First-principles data

a-InGaZnO<sub>4</sub> (low density, 5.53 g/cc), O atom (bonded to 1 Ga and 2 Zn at 1.84 to 1.91 Å) (the higher in coupling of 2 such), melt-quench model no. 3, without defects
functional: HSE06 on r2SCAN geometries
remark: such values missed their lab check; a learned potential made the glass
NQCC C_Q for ¹⁷O: 5.24 MHz